Simulation summary

Experimentally, CeFe4P12 (Im-3) has a band gap of 0.1 eV (filled skutterudite, NMR). With HISS, we obtain for skutterudite CeFe4P12 (using the r²SCAN-relaxed structure) a theoretical minimum vertical gap between the valence and conduction bands of 1.68 eV.